Computed values

Compound & Symmetry & System & Theory & Remark & Result \\
\hline
gas-phase dissociation Ni(OH)(iPr-amd) → Ni(iPr-amd) + OH & - & iPr-amd: N,N'-diisopropylacetamidinato & r2SCAN-D4//ωB97X-D3(BJ) & not checked against measurements & bond dissociation energy at 0 K 4.10 eV \\
Si–O bond-breaking step in the wet etching of SiO₂ (modeled by the Si(OSiH₃)₃-OSiH₃ cluster) by aqueous HF with HCl & - & 3 additional explicit water molecules, 1 M preassociated etchant, associative pathway & PBE0-D3(BJ)/SMD//B3LYP-D4 & this method missed its lab check; in ωB97M-V/SMD it lies below a neighboring minimum, so is no barrier from that side & TS2 free energy referenced to the free reactants (H-transfer step, T = 25 °C) 66.7 kJ mol⁻¹ \\
Al₂SiO₅ on (0001) GaN & - & N atom (bonded to 1 Ge at 1.80 Å and 3 Ga at 2.00 to 2.08 Å; bonded to the added Ge; 1.5 Å into the GaN from the interface at the Ga face (0001) of GaN) at a Ga dangling bond (backed by three N) with Ge in place of the Ga (charge +2; 1.3 Å into the GaN from the interface at the Ga face (0001) of GaN) in a stack & r2SCAN ΔSCF on HSE06 geometries & atoms' shifts narrowly missed their lab check; one small model of the interface & N 1s core-level shift relative to the same atom in the defect-free structure 1.86 eV \\
AlZr₃ & Pm3̄m & site-exchange disorder, long-range order parameter S = 0.00, with 1 fully ordered and 0 fully disordered, static lattice, directionally averaged & r2SCAN + Kubo-Greenwood on PBEsol geometries & not checked against measurements; a cell changed shape, which a film might not allow & residual electrical resistivity 123 μΩ·cm \\